Compound	Symmetry	Case	Method	Remark	Result
wurtzite AlN	P63mc	calcium–calcium defect pair (Ca_Al–Ca_Al), net charge -1, electron spin 1/2, roughly Cs local symmetry	r2SCAN on HSE06 geometries	-	N↑ − N↓ summed over all Al atoms 0.00 electrons; N↑ − N↓ summed over all Ca atoms 0.05 electrons; N↑ − N↓ summed over all N atoms 0.96 electrons
alpha-Al2O3	-	calcium–hydrogen defect pair (Ca_Al–H_i), q = -1, S = 1/2, approximately C1 symmetry	PBEsol on HSE06 geometries	this charge is never the stable one	N↑ − N↓ summed over all Al atoms 0.03 electrons; N↑ − N↓ summed over all Ca atoms 0.00 electrons; N↑ − N↓ summed over all H atoms 0.61 electrons; N↑ − N↓ summed over all O atoms 0.36 electrons